Simulation summary

4H-SiC, C vacancy neighboring P at the C position (VC–PC), lowest-energy structure taken separately for each charge by HSE (remark: its two charges lie on unlike sites or axes; not checked against measurements) => (+1/-1) charge transition level above the VBM at -1.5% hydrostatic volume change 2.307 eV, (+1/-1) charge transition level above the VBM at +1.5% hydrostatic volume change 2.280 eV, thermodynamic transition level ε(+1/-1) relative to the valence band maximum under -2% biaxial strain in the (001) plane 2.188 eV, thermodynamic transition level ε(+1/-1) relative to the valence band maximum under +2% biaxial strain in the (001) plane 2.253 eV, (+1/-1) charge transition level above the VBM at -1% strain under uniaxial stress along [100], most favorable defect orientation 2.238 eV, (+1/-1) charge transition level above the VBM at +1% strain under uniaxial stress along [100], most favorable defect orientation 2.231 eV
sinoite (Si2N2O), Si vacancy neighboring an O vacancy (VSi–VO), charge 0, spin 1, about C1 symmetry, nucleus: Si with 1 O at 1.63 Å and 3 N at 1.69 to 1.74 Å, 1.69 Å from the atom with the most spin, the lower in isotropic coupling's size of 2 such by r2SCAN on HSE06 geometries (remark: the ground state is unsure; the isotropic part lacks core polarization) => isotropic HFCC of ²⁹Si 16.1 MHz, ²⁹Si anisotropic HFCC A_aniso (A∥ = A_iso + 2A_aniso) -1.14 MHz
reduced-density amorphous InGaZnO4 (ρ = 5.53 g cm⁻³), Zn atom (bonded to 4 O; to 3 O without the defect; 2.94 Å from the defect) at interstitial H (charge -1; as H on metal; nearest metals In at 1.8 Å, In at 2.1 Å, Zn at 2.9 Å, In at 3.4 Å and In at 3.5 Å) by r²SCAN (remark: such values missed their lab check; a learned potential made the glass; usually not the lowest form at this charge; the sign means little, as η is near 1) => nuclear quadrupole coupling constant C_Q of ⁶⁷Zn 44.4 MHz, asymmetry parameter of the nuclear quadrupole interaction 0.95
gaseous Mo(OSi(OH)(OSiH3)2)(OH)F4 by ωB97X-D3(BJ) => μ 2.61 D
the aqueous cleavage of the Si-O bond of Si(OH)2-O in the ring Si(OH)2O(SiH2O) (a cluster model of strained SiO2) by water, 3 further explicit waters, in pure water, associative path by ωB97M-V/C-PCM//B3LYP-D4 (remark: this method missed its lab check) => G(reactant complex) − G(separated reactants) at 25 °C 7.8 kJ mol⁻¹, Gibbs free energy of the first transition state (Si-O bond formation) relative to the separated reactants at 25 °C 19.3 kJ mol⁻¹, Gibbs free energy at 25 °C of adduct intermediate Int1 referenced to the infinitely separated reactants 7.8 kJ mol⁻¹, Gibbs energy ΔG of the 2nd intermediate (addition complex) relative to the infinitely separated reactants at 25 °C 27.7 kJ mol⁻¹, Gibbs energy ΔG of the Si–O bond-breaking transition state TS3 at 25 °C referenced to infinitely separated reactants 43.4 kJ mol⁻¹, relative Gibbs energy of the post-reaction complex (25 °C, separated reactants as zero) -88.6 kJ mol⁻¹
gas-phase dissociative ionization e⁻ + Mo(O)Me → MoMe + O⁺ + 2 e⁻ by B2GP-PLYP-D3(BJ)//ωB97X-D3(BJ) (remark: not checked against measurements) => thermochemical threshold Eth(0 K) 19.88 eV
indium gallium oxide (amorphous, 1 In per 2 Ga), O atom (bonded to 1 In and 2 Ga; 3.48 Å from the defect) at an O vacancy (charge 0; the missing O was bonded to 1 In and 3 Ga; nearest metals In at 1.8 Å, Ga at 1.9 Å, Ga at 2.3 Å, Ga at 2.3 Å and Ga at 3.2 Å) by r²SCAN (remark: such values missed their lab check; a learned potential made the glass) => ¹⁷O quadrupolar coupling constant C_Q 4.52 MHz, asymmetry parameter of the nuclear quadrupole interaction 0.33
baddeleyite-type HfO2, vanadium at the Hf position, total magnetic moment 0 μB for q = +1 and 1 μB for q = 0 by HSE (remark: from an extrapolated curve; such barriers missed their lab check, and real ones can be far lower) => classical electron capture barrier at charge +1 from the configuration coordinate diagram 1.80 eV
gas-phase dissociation of the loosely bound SnH2(NH3)⁻ complex into SnH2⁻ and NH3 by ωB97M-V//ωB97X-D3(BJ) (remark: not checked against measurements) => fragmentation energy at 0 K 0.22 eV
amorphous In-Ga-Zn-O (In:Ga:Zn = 1:1:4), Zn atom (bonded to 4 O; 3.54 Å from the defect) at an O vacancy holding two H (charge 0; as two H on metals; the missing O was bonded to 1 In and 3 Zn; nearest metals Zn at 1.9 Å, Zn at 2.1 Å, Zn at 2.3 Å, In at 2.6 Å and Zn at 3.1 Å) by LAK on r2SCAN geometries (remark: such values missed their lab check; a learned potential made the glass) => nuclear quadrupole coupling constant C_Q of ⁶⁷Zn 30.4 MHz
amorphous In2O3, O atom (neighbours In at 2.08 Å (which has 4 O), In at 2.16 Å (4 O), In at 2.31 Å (7 O), In at 2.34 Å (5 O); 2.4 Å from the defect) at an O vacancy (charge +1; the missing O was bonded to 3 In; nearest metals In at 2.0 Å, In at 2.1 Å, In at 2.5 Å, In at 3.4 Å and In at 3.7 Å) by r²SCAN (remark: a learned potential made the glass; this form is never the stable one in HSE06) => s-orbital spin population in the atom's PAW sphere 0.005 electrons, atomic p spin population (PAW sphere) 0.060 electrons
Si–O bond scission in Si(OH)3-OSi(OH)3, a molecular model of SiO2, via acidic hydrolysis with H3O⁺ in water, explicit solvation by 4 further H2O, 1 mol dm⁻³ etchant, by an associative mechanism by LC-ωPBE-D3(BJ)/SMD//B3LYP-D4 (remark: this method missed its lab check; probably too high, as the hydronium must stay beside the bond) => Gibbs energy of activation at 25 °C taken as the largest increase from the reactants or any preceding minimum 85.5 kJ mol⁻¹, log10(k_Eyring/s⁻¹) per bond at 25 °C with 1 mol/L etchant -2.2
surface reaction CH3CCCCH2_ads → CH2CCCCH2_ads + H_ads on CoSi2(110), Co/Si termination by optB88-vdW//rev-vdW-DF2 (remark: not checked against measurements) => reaction energy for separately adsorbed reactants and products 0.51 eV
F on O's site in amorphous Ga2O3, at an O site originally bonded to Ga at 1.83 Å, Ga at 1.93 Å, Ga at 1.95 Å by HSE06 (relaxed in HSE06) (remark: a learned potential made the glass; not checked against measurements; one site in one model) => trap depth Ec − Et (+1/−1) -0.32 eV
amorphous In-Ga-Zn-O (In:Ga:Zn = 4:2:3), Zn atom (bonded to 4 O; 2.63 Å from the defect) at an O vacancy (charge +2; the missing O was bonded to 2 In and 1 Ga; nearest metals In at 2.3 Å, In at 2.3 Å, Ga at 2.4 Å, Zn at 2.6 Å and Zn at 3.4 Å) by r²SCAN (remark: such values missed their lab check; a learned potential made the glass) => nuclear quadrupole coupling constant C_Q of ⁶⁷Zn 20.7 MHz, asymmetry parameter of the nuclear quadrupole interaction 0.44
polar orthorhombic (Pca21) ZrO2 with Cd on 6.25% of the cation sites and compensating vacancies on 3.12% of the O sites, unstressed, one Zr30Cd2O62 SQS, +P to −P along the lowest unconstrained path located, 32 f.u. switched by HSE06 on r2SCAN+rVV10 geometries => calculated VBM–CBM gap (at the transition state) 4.62 eV
heavily doped SiGe (F-43m) with 1.56% substitution of Si by P ([P] = 3.7×10²⁰ cm⁻³), ordered alloy, periodically repeated neutral dopants, lattice constants fixed at the undoped r2SCAN values, no SOC by LAK on r2SCAN geometries (remark: the same calculation in HSE06 missed its lab check) => electron optical mass (pristine host, rigid-band model, same carrier concentration) 0.338 m_0, unscreened plasmon energy of the undoped host at matched electron density in the rigid-band approximation (RBA) 1.22 eV
the reaction Ru(EtCp)(dmpd)* → Ru(dmpd)* + (EtCp)* on Ru(0001), dmpd: 2,4-dimethylpentadienyl by rev-vdW-DF2 (remark: this method missed its lab check; a lower path, on which other bonds change too, may exist; DFT didn't follow the whole path; the saddle is mainly another motion than the bond's breaking) => TS energy vs. gas-phase reactant -0.57 eV
cyclo-C(CH2)CHCHCHCH adsorbed on Pt(111) by detailed balance with unit sticking on optB88-vdW//rev-vdW-DF2 (remark: the same calculation in rev-vdW-DF2 missed its lab check on binding energies) => log10 k_des (s⁻¹) at 200 °C -14.2, log10 k_des (s⁻¹) at 300 °C -8.4, log10 k_des (s⁻¹) at 400 °C -4.4
adsorbed SiH3SiH2 on W(110) by rev-vdW-DF2 (remark: an adsorbate has partly split) => sum of net atomic Bader charges over the adsorbate -0.89 e, work function change upon adsorption at one adsorbate per 1.14 nm² -0.31 eV, largest harmonic frequency of the adsorbed species 2150 1/cm
clean α-Al2O3(0001) surface, surface Al atom (bonded to 3 O, and to O of the adsorbate; 0.4 Å above the adsorbate-free surface's top heavy atom) beside reacted acetylacetone (enol) (split into C5H7O2 (on Al) and H (on O)), coverage 0.73 × 10¹⁴ cm⁻² by r2SCAN on r2SCAN+rVV10 geometries (remark: other products may be lower) => Al Bader charge (ground state) 2.48 e, Bader charge on core-ionised Al, counting the hole's positive charge 2.95 e
amorphous In-Zn oxide (In:Zn = 1:3), O atom (bonded to 4 Zn at 1.90 to 2.06 Å), defect-free, quenched sample 2 by r2SCAN with semicore states (remark: such values missed their lab check; a learned potential made the glass) => ¹⁷O quadrupolar coupling constant C_Q 1.49 MHz
vitreous LaAlO3, reaction La-O + NH3 → La-NH2 + H-O of one molecule with one La-O bond, one La–O bond (2.79 Å, chosen for a low saddle-point energy), La under attack 6-fold coordinated by O, leaving O 4-fold by La at 87°, 127° and 130° to the bond by transition-state theory on r2SCAN+rVV10 (remark: not checked against measurements; a learned potential made the glass; other bonds change too; may be several orders of magnitude too high; the search is unsure in glasses with a metal; the attacked bond doesn't fully break; no tunnelling or back reaction) => log10 of the rate constant in s⁻¹ from the pre-reaction complex at 25 °C 7.9, log10 of the reaction rate per bond in s⁻¹ at 25 °C, in equilibrium with the gas at 1 bar 7.9
ZnO, H interstitial neighboring Cu at the Zn position (H(i)–Cu(Zn)), charge +1, spin 1/2, about Cs symmetry, nucleus: O with 1 Cu at 1.84 Å and 3 Zn at 1.98 to 2.02 Å, 1.84 Å from the atom with the most spin, mean of 2 alike by r2SCAN on HSE06 geometries (remark: in a test radical the isotropic part was over 25% off the all-electron value) => isotropic part of the ¹⁷O hyperfine tensor -19.0 MHz, anisotropic part b of the ¹⁷O hyperfine interaction (A∥ = a_iso + 2b) -16.7 MHz
Al(C2H5)Cl_ads → Al(C2H5)_ads + Cl_ads on aluminum-terminated Al3Ta(110) by r2SCAN+rVV10//rev-vdW-DF2 (remark: the same calculation in rev-vdW-DF2 missed its lab check; no saddle was found on the path; the top lies below the separated reactants or products) => peak energy of the proposed reaction pathway with respect to the adsorbed reactant 0.42 eV
gas-phase dissociative ionization e⁻ + GeMe3(CH2tBu) → GeMe2(CH2tBu) + CH3⁺ + 2 e⁻ by PBE0-D3(BJ)//ωB97X-D3(BJ) (remark: not checked against measurements) => thermochemical threshold Eth(0 K) 13.27 eV
aqueous-phase hydrolysis of the Si-Ge linkage by water in the SiH3-GeH3 cluster representing SiGe, pure water, 3 explicit water molecules added, direct reaction, no adduct formed by ωB97M-V/SMD//B3LYP-D4 (remark: this method missed its lab check; the change with temperature is unreliable; ωB97M-V's barriers for Ge and SiGe are far above those from measured etch rates) => Gibbs energy of activation at 80 °C taken as the largest increase from the reactants or any preceding minimum 115.9 kJ mol⁻¹, base-10 logarithm of the per-bond Eyring rate (s⁻¹) in neat water at 80 °C -4.3, Gibbs energy of activation at 160 °C taken as the largest increase from the reactants or any preceding minimum 128.0 kJ mol⁻¹, base-10 logarithm of the per-bond Eyring rate (s⁻¹) in neat water at 160 °C -2.5
brookite TiO2 with 2 Ca for Ti and 2 O vacancies in 8 formula units, minimum-energy configuration among those examined, symmetry P21, at zero applied stress by r2SCAN+rVV10 (remark: not checked against measurements; the brookite cell is probably only metastable; the brookite cell is partly reconstructed; the brookite cell's phonons weren't tested) => average bond length dav of Ti 1.916 Å, effective number of neighbours coordinating titanium 5.1, average bond length dav of Ca 2.284 Å, effective number of neighbours coordinating calcium 4.8
the second intermediate in the aqueous cleavage of the Si-Si bond of Si(OH)3-SiH3 (a cluster model of silicon) by HO2⁻ (keeping its O-O bond), 3 further explicit waters, etchant at 1 mol/L, associative path; at this point: with the bond broken and a new group on the center by ωB97M-V/SMD//B3LYP-D4 => IAO partial charge of the central Si 1.94 e, IAO partial charge of the leaving silicon atom -0.27 e
O(2×1)/Mo(110) with threefold-hollow adsorption at θ_O = 0.5, Cl atom (in Cl3Ti; bonded to Ti, and to Mo of the surface) of the adsorbed product of the step TiCl4 → TiCl3* + Cl*, coverage 0.89 × 10¹⁴ cm⁻² by r2SCAN+rVV10 (remark: the product may have lower forms) => d_Cl-Ti 2.41 Å, Cl–Mo bond length to the surface 2.52 Å, z coordinate relative to the highest non-hydrogen atom of the slab without adsorbate 1.3 Å
shorted FeCAP made of (111)-oriented Pca21 Hf0.5Zr0.5O2 and (0001)-oriented, molybdenum-terminated MoN electrodes, 6 cation planes thick, ordered alloy, NiAs-type MoN strained to fit the film, abrupt single-domain model, polarization counted from cubic fluorite, at the interface that the polarization points toward by r2SCAN+rVV10 (remark: not checked against measurements; the electrode is strained by up to 5.4%) => areal density of contacts between oxygen in the film and molybdenum in the electrode 17.7 per nm², min. contact length (film O to electrode Mo) 2.16 Å, average O(film)–Mo(electrode) contact distance 2.29 Å, areal density of contacts between zirconium in the film and molybdenum in the electrode 19.9 per nm², min. contact length (film Zr to electrode Mo) 2.78 Å, average Zr(film)–Mo(electrode) contact distance 3.40 Å
YPtSi in Pnma, No. 62, r2SCAN cell and atomic positions, with c > a > b by PBEsol + Boltzmann transport with a constant mean free path (remark: the same calculation in r2SCAN missed its lab check; a component's sign depends on the scattering that is assumed; so anisotropic that a polycrystal's value can lie far from the mean) => normal Hall coefficient at 295 K (low field along a, negative for n-type conduction) 4.71 ×10⁻¹⁰ m³/C, ordinary RH at 295 K (H ∥ b, low-field limit, negative if electron-like) -1.68 ×10⁻¹⁰ m³/C, ordinary Hall resistivity per unit field ρH/B at 295 K for weak B along c (negative for electron-like conduction) 2.83 ×10⁻¹⁰ m³/C, 295 K ordinary Hall coeff. (low field, avg. over directions, − for electrons, + for holes) 1.95 ×10⁻¹⁰ m³/C